{"compound": "hydrogenated silicon-rich silicon nitride (SRN, a-SiN:H, H atomic fraction 13%) represented by Si₅₂N₅₆H₁₆", "system": "reaction Si-H + HF → Si-F + H2 of one molecule with one Si-H bond, at one 1.47 Å bond picked as typical, with the attacked Si bonded to 1 H and 3 N, and the leaving H to 1 Si", "method": "r²SCAN+rVV10", "remark": "the glass is a bond-switching model", "zero-point contribution to the precursor-state energy (referenced to the gas-phase molecule and pristine glass) [eV]": 0.07, "ZPE correction to the barrier measured from the separated reactants (free gas and empty glass) [eV]": -0.03, "zero-point energy correction to the energy of reaction (from the gas-phase molecule and the empty glass, with the by-product released as free gas) [eV]": -0.14}
{"compound": "gas-phase reaction Si(nPr)(OMe)3 + H2O → Si(nPr)(OH)(OMe)2 + MeOH", "method": "ωB97M(2)//PBE0-D3(BJ)", "remark": "not checked against measurements", "reaction enthalpy at 298 K [kJ/mol]": 1.8}
{"compound": "bare W(110)", "system": "reaction HfCp(NMe2)3 → Hf(C5H5)(NMe2)2* + NMe2* (HfCp(NMe2)3 = (cyclopentadienyl)tris(dimethylamido)hafnium) at a full inhibitor layer of butyl(dimethylamino)dimethylsilane (bound by SiMe2(nBu)(NMe2) → SiC8H20N* + ½ H2; 2.0 per nm²), less one molecule per cell,, 1.48 nm² cell, gas at 10 Pa", "method": "transition-state theory on rev-vdW-DF2//r²SCAN+rVV10", "remark": "not checked against measurements; from a constrained structure, not a true saddle; the top may be a constrained point on the way into the layer; with estimated vibrations", "log k (base 10, k in s⁻¹) for the surface reaction from the adsorbed state at 250 °C": 0.7}
{"compound": "C dangling bond (backed by three Si, a C adatom over a second-layer C) with added H near the interface of SiO2 on the polar faces of 4H-SiC", "system": "0.4 Å into the amorphous SiO2 from interface 1, the Si face, (0001), of 4H-SiC against SiO2", "method": "DFT (r2SCAN)", "remark": "one site in one model; this method missed its lab check", "C–H separation at charge state 0 [Å]": 1.087, "ωe of the C-H stretch, charge state 0 [cm-1]": 3142, "anharmonic C–H stretching frequency, charge state 0 [cm-1]": 3026, "harmonic vibrational frequency of the C-D stretch, charge 0 [cm-1]": 2307, "anharmonic C-D stretch wavenumber at charge state 0 [cm-1]": 2244}
{"compound": "CCN(ads) → C2(ads) + N(ads) on the Rh(111) surface", "method": "rev-vdW-DF2", "d(C–N) at the transition state for the bond being cleaved [Å]": 1.82, "transition-state imaginary-mode wavenumber with immobile slab atoms, sign dropped [cm-1]": 496, "q_ads(TS), net Bader charge [e]": -1.11, "zero-point energy correction to the forward activation energy [eV]": -0.10}
{"compound": "bilayer of a-HfO₂ on top of a-In₃GaZn₂O₈", "system": "Zn atom (bonded to 3 O at 1.84 to 2.07 Å and 1 N at 1.92 Å; bonded to the added N; 1.9 Å into the amorphous In3GaZn2O8 from the interface) at N on O's site with added H (charge +3; spin moment 1 μB; 1.8 Å into the amorphous In3GaZn2O8 from the interface) in a stack", "method": "PBEsol ΔSCF on HSE06 geometries", "remark": "atoms' shifts narrowly missed their lab check; one small model of the interface; the mean of any spin-split line; includes a wider rearrangement of the stack; atoms move off their sites; a lower structure may be missing", "change in the same atom's Zn 2p binding energy on introducing the defect [eV]": 0.40}
{"compound": "alpha-quartz SiO2", "space_group": "P3221", "system": "C on Si's site next to interstitial Cu, charge +2, spin 1/2, about C1 symmetry, nucleus: Si with 4 O at 1.59 to 1.68 Å and 1 Cu at 2.61 Å, 2.61 Å from the atom with the most spin", "method": "hybrid DFT (HSE06)", "site spin magnetisation (Voronoi-cell integration) [electrons]": 0.000, "site-projected net spin of s character (PAW sphere) [electrons]": -0.001, "PAW-sphere p spin population of the atom [electrons]": -0.001}
{"compound": "ZrO₂ in the polar orthorhombic Pca2_1 structure with Y replacing 6.25% and Ti replacing 3.12% of the cations, charge-balanced by vacancies on 1.56% of the O sites", "system": "stress-free, one quasi-random Zr29Y2TiO63 cell", "method": "DFT (PBEsol)", "remark": "not checked against measurements; uncertain, as one strain is very soft", "arithmetic mean of the Voigt and Reuss bulk moduli [GPa]": 202, "polycrystalline shear modulus in the Hill approximation [GPa]": 94}
{"compound": "the gas-phase dissociative ionization e⁻ + IO → O⁺ + I + 2 e⁻", "method": "ωB97M-V//ωB97X-D3(BJ)", "remark": "not checked against measurements", "thermodynamic threshold energy at 0 K [eV]": 15.94}
{"compound": "low-density amorphous InGaZnO₄ (5.53 g/cm³)", "system": "O atom (bonded to 1 In, 1 Ga and 2 Zn; 2.73 Å from the defect) at interstitial H (charge -1; as H on metal; nearest metals In at 2.0 Å, In at 2.0 Å, Zn at 2.4 Å, Zn at 2.9 Å and In at 3.1 Å)", "method": "DFT (r2SCAN)", "remark": "such values missed their lab check; a learned potential made the glass; usually not the lowest form at this charge", "¹⁷O quadrupole coupling C_Q (eQV_zz/h) [MHz]": -2.65, "electric field gradient asymmetry parameter": 0.76}
{"compound": "second transition state in the aqueous cleavage of the Ti-N bond of Ti(NH2)3-NHTi(NH2)3 (a cluster model of a nitrogen-rich nitride of Ti) by H2O2 (keeping its O-O bond)", "system": "3 further explicit waters, etchant at 1 mol/L, a path on which the metal first binds the new group; at this point: H transfer", "method": "ωB97M-V/SMD//B3LYP-D4", "Wiberg index of the scissile Ti–N bond to the leaving group": 0.47, "IAO-derived charge of the titanium center [e]": 1.35, "charge of the departing N atom in the intrinsic atomic orbital basis [e]": -0.93}
{"compound": "Ru", "space_group": "Fm-3m", "system": "Sb on Ru's site at the intrinsic stacking fault on (111), relative to its site in the bulk", "method": "RPBE on rescaled r²SCAN geometries (VASP)", "remark": "not checked against measurements; the reference site may not be converged", "site energy ΔE in a hexagonal (ABA) stacking environment, 1.1 Å from the central plane of the planar defect [eV]": 0.738, "relative energy of the site with local cubic stacking at a distance of 3.2 Å from the middle of the fault [eV]": 0.234, "relative energy of the site with local cubic stacking at a distance of 5.4 Å from the middle of the fault [eV]": -0.049}
{"compound": "t-phase Hf₀.₅Zr₀.₅O₂ (P42/nmc) with 12.5% Bi (cation-site basis) and 3.12% compensating O vacancies (O-site basis)", "system": "stress-free, one quasi-random Hf14Zr14Bi4O62 cell", "method": "DFT (LDA)", "remark": "the same calculation in r2SCAN+rVV10 missed its lab check; the tetragonal cell is distorted, and is tetragonal only on average", "relative energy (polar Pca2_1 phase = 0) [meV per formula unit]": -24.6}
{"compound": "single copper adatom on the bare NiSi(010) surface indexed in the Pnma setting with b as the smallest lattice parameter", "method": "r²SCAN+rVV10", "remark": "this method missed its lab check on metal adatoms; the adatom is metastable, as it's lower once it enters or rearranges the surface; the thin slab distorts; the surface is metastable, as it has a lower form", "Eb of the adatom relative to the free atom (negative = bound) [eV]": -4.253}
{"compound": "gaseous RhF", "system": "name: rhodium monofluoride", "method": "B2GP-PLYP-D3(BJ)//ωB97X-D3(BJ)", "remark": "not checked against measurements; a ground state's spin is unsure", "adiabatic electron affinity Eea [eV]": 1.27}
{"compound": "gas-phase dissociation Pd(allyl)(OH) → Pd(OH) + allyl", "method": "r²SCAN-D4//ωB97X-D3(BJ)", "remark": "not checked against measurements", "BDE at 0 K [eV]": 2.96}
{"compound": "H atom transfer from adsorbed CH₃N(CH₂)CHCH(CH₃)O to the Si-terminated NiSi₂(111) surface, leaving CH₃CH(O)CHN(CH₂)CH₂*", "method": "rev-vdW-DF2", "remark": "the barrier may be too low, as DFT didn't follow the whole path", "d(C–H) at the transition state for the bond being cleaved [Å]": 1.86, "transition-state imaginary-mode wavenumber with immobile slab atoms, sign dropped [cm-1]": 392, "q_ads(TS), net Bader charge [e]": -2.02, "zero-point energy correction to the forward activation energy [eV]": -0.14}
{"compound": "H-covered Si(001)-2×1 with unrebonded SB steps", "system": "reaction BCl3(g) + H* → BCl2* + HCl(g) (exchange with a surface group; the two bonds swap partners) at a surface Si atom at a step's edge, 4.73 nm² cell", "method": "transition-state theory on rev-vdW-DF2//r²SCAN+rVV10", "remark": "not checked against measurements", "base-10 logarithm of the per-site rate (s⁻¹, per free site) of barrier crossing from the gas at 1 Torr and 400 °C": -10.2, "base-10 logarithm of the per-site rate (s⁻¹, per free site) of barrier crossing from the gas at 1 Torr and 600 °C": -7.3, "base-10 logarithm of the per-site rate (s⁻¹, per free site) of barrier crossing from the gas at 1 Torr and 800 °C": -5.5, "base-10 logarithm of the per-site rate (s⁻¹, per free site) of barrier crossing from the gas at 1 Torr and 1000 °C": -4.2, "log10 of the surface reaction rate constant in s⁻¹, starting from the adsorbed state, at 400 °C": -1.7, "log10 of the surface reaction rate constant in s⁻¹, starting from the adsorbed state, at 600 °C": 1.5}
{"compound": "the gas-phase silylation In(CH3)3 + SiHCl3 → In(SiCl3)(CH3)2 + CH4", "method": "ωB97M-V//ωB97X-D3(BJ)", "remark": "not checked against measurements", "enthalpy of reaction at 298 K [kJ/mol]": -57.9, "Gibbs free energy of reaction at 100 °C and 1 bar [kJ/mol]": -45.9, "Gibbs free energy of reaction at 200 °C and 1 bar [kJ/mol]": -41.8, "Gibbs free energy of reaction at 300 °C and 1 bar [kJ/mol]": -37.5, "Gibbs free energy of reaction at 400 °C and 1 bar [kJ/mol]": -32.9}
{"compound": "orthorhombic Pd₂Zn", "space_group": "Pnma", "system": "r2SCAN structure, axes b < a < c", "method": "r²SCAN+SOC", "product of bulk resistivity and electron mean free path for current along a, with constant mean free path [×10⁻¹⁶ Ω m²]": 14.3, "b-axis ρ₀λ figure of merit in the constant-mean-free-path approximation [×10⁻¹⁶ Ω m²]": 27.0, "ρ₀λ product along c (constant mean free path approximation) [×10⁻¹⁶ Ω m²]": 15.2, "ρ×λ figure of merit (constant mean free path, from the isotropic average of the conductivity tensor) [×10⁻¹⁶ Ω m²]": 17.4}
{"compound": "a-In–Ga–Zn–O with cation ratio In:Ga:Zn = 4:1:1", "system": "O atom (bonded to 2 In and 1 Ga; 3.00 Å from the defect) at an O vacancy holding one H (charge +1; as H on metal; the missing O was bonded to 2 In and 1 Ga; nearest metals In at 2.0 Å, In at 2.2 Å, Ga at 2.9 Å, In at 3.3 Å and In at 3.9 Å)", "method": "DFT (r2SCAN)", "remark": "such values missed their lab check; a learned potential made the glass; includes a lasting rearrangement of the glass", "¹⁷O quadrupole coupling C_Q (eQV_zz/h) [MHz]": 4.84, "electric field gradient asymmetry parameter": 0.53}
{"compound": "HfO₂ in the tetragonal P42/nmc structure with Sc replacing 12.5% of the cations and F replacing 6.25% of the anions", "system": "stress-free, one quasi-random Hf28Sc4O60F4 cell", "method": "r²SCAN+rVV10", "remark": "the tetragonal cell is distorted, and is tetragonal only on average", "average Born effective charge of Sc [e]": 3.83, "average Born effective charge of Hf [e]": 5.17, "average Born effective charge of O [e]": -2.56, "average Born effective charge of F [e]": -1.55}
{"compound": "NiRhP", "space_group": "P4/nmm", "method": "r²SCAN + Boltzmann transport with electron-phonon scattering", "remark": "this method missed its lab check on Hall coefficients for a constant mean free path", "295 K ordinary Hall coeff. (low field, B along a, − for electrons, + for holes) [×10⁻¹⁰ m³/C]": -5.76, "low-field ordinary RH (295 K, H ∥ c) [×10⁻¹⁰ m³/C]": -1.42, "direction-averaged ordinary low-field Hall coefficient RH at 295 K (negative for electrons) [×10⁻¹⁰ m³/C]": -4.32, "phonon-limited μH at 295 K (from directional averages) [cm²/(V s)]": 22}
{"compound": "Al₂MgO₄ spinel", "space_group": "Fd-3m", "system": "Fe atom occupying a Mg lattice site", "method": "hybrid DFT (HSE06)", "remark": "less sure for a partly filled d or f shell; the host's gap may be too narrow; this method missed its lab check", "ε(+/0) − Ev [eV]": 3.40, "Ec − ε(+/0) [eV]": 3.78, "ε(0/-) − Ev [eV]": 6.89, "Ec − ε(0/-) [eV]": 0.29}
{"compound": "a-In–Ga–Zn–O with cation ratio In:Ga:Zn = 1:3:6", "system": "11 non-hydroxyl O atoms (those within 4 Å of the defect) at interstitial H (charge -1; as a hydroxyl; nearest metals Zn at 2.4 Å, Zn at 2.4 Å, In at 2.6 Å, Zn at 2.7 Å and Zn at 2.7 Å)", "method": "DFT (r2SCAN)", "remark": "not checked against measurements; a learned potential made the glass; metals trap two of the electrons, and in HSE06 such forms are almost never as stable as charge +1; without the cell's charged background, about 0.2 eV higher per unit of positive charge", "mean initial-state chemical shift in O 1s binding energy with respect to the same sites in the defect-free host [eV]": -0.14}
{"compound": "supported Co_6 cluster on bare WC(0001), W-terminated", "system": "lowest form found, unreacted with the surface", "method": "r²SCAN+rVV10", "remark": "this method missed its lab check; a larger cell may hold a lower, longer shape; the reference is hcp Co, though this method puts fcc lower", "energy per atom relative to the bulk metal [eV]": 0.25}
{"compound": "clean (111) surface of iridium", "system": "surface Ir atom (bonded to 9 Ir, and to In of the adsorbate; level with the adsorbate-free surface's top heavy atom; one of 3 alike) beside reacted InCl3 (split into Cl2In (on Ir) and Cl (on Ir)), coverage 0.98 per nm²", "method": "r²SCAN ΔSCF on r²SCAN+rVV10 geometries", "remark": "its lab check passed, but had no case like this; other products may be lower", "binding energy Eb of the iridium 4f7/2 level with respect to the Fermi energy after calibration to one experimental line [eV]": 60.31, "Ir 4f7/2 core-level shift with respect to the substrate line [eV]": -0.49, "Ir 4f7/2 initial-state shift vs. the substrate line [eV]": -0.56, "final-state (screening) contribution to the Ir 4f7/2 binding energy shift from the substrate line [eV]": 0.07}
{"compound": "amorphous HfO2 with 6.7 OH per nm²", "system": "inhibitor layer of benzaldehyde (bound by benzaldehyde → benzaldehyde*), 1.19 nm² cell", "method": "rev-vdW-DF2//r²SCAN+rVV10", "remark": "r2SCAN+rVV10 missed its lab check on layers' densities and losses; one more molecule would fit; one patch of a glass that a learned potential made; this layer may not form", "incremental reaction energy per molecule from 0 to 0.8 molecules per nm² [eV]": -1.12, "incremental reaction energy per molecule from 0.8 to 1.7 molecules per nm² [eV]": -0.65}
{"compound": "adsorbed CH layer on N-terminated ε-phase TaN(10-11)", "system": "1.12 nm² cell", "method": "optB88-vdW//rev-vdW-DF2", "remark": "not checked against measurements", "E_form per adsorbate (mean, 0.9 nm⁻², reference states CH₄(g), H₂(g)) [eV]": 0.18, "E_form per adsorbate (mean, 3.6 nm⁻², reference states CH₄(g), H₂(g)) [eV]": 0.21, "E_form per adsorbate (mean, 4.5 nm⁻², reference states CH₄(g), H₂(g)) [eV]": 0.63, "E_form per adsorbate (mean, 5.4 nm⁻², reference states CH₄(g), H₂(g)) [eV]": 0.95, "E_form per adsorbate (mean, 7.1 nm⁻², reference states CH₄(g), H₂(g)) [eV]": 1.33, "E_form per adsorbate (mean, 8.9 nm⁻², reference states CH₄(g), H₂(g)) [eV]": 1.58}
{"compound": "dissociative (e,2e) reaction of gas-phase NBr leading to Br⁺ and atomic N", "method": "PBE0-D3(BJ)//ωB97X-D3(BJ)", "remark": "not checked against measurements", "thermodynamic threshold energy at 0 K [eV]": 14.12}
{"compound": "outward diffusion of C at the Co/Si-terminated CoSi(100) surface", "system": "1.3 C atoms/nm², from its most stable site up to 2.15 Å deep to that on the surface", "method": "BEEF-vdW on rescaled rev-vdW-DF2 geometries", "remark": "not checked against measurements", "overall barrier height excluding zero-point energy [eV]": 0.00}
{"compound": "SnO₂ (P42/mnm) doped on the Sn site at an atomic ratio As/(As+Sn) of 4.17% (1.1×10²¹ cm⁻³)", "system": "periodic array of neutral dopants, at the undoped r2SCAN lattice, no spin-orbit coupling", "method": "DFT (r2SCAN)", "remark": "not checked against measurements; the mass is rough, as the band is strongly mixed", "doped-to-undoped band velocity ratio at the Fermi surface, corrected for supercell band folding": 0.94}